- gas-phase reaction Ti(NiPr2)(OMe)3 → Ti(NHiPr)(OMe)3 + propene: r2SCAN-D4//PBE0-D3(BJ) (remark: not checked against measurements) reaction enthalpy at 298 K 73.5 kJ/mol
- the gas-phase reaction V(vinyl)4 → VH(vinyl)3 + C2H2: PBE0-D3(BJ) (remark: not checked against measurements) reaction enthalpy at 298 K 194.5 kJ/mol, reaction entropy at 298 K and 1 bar 130 J/(mol K)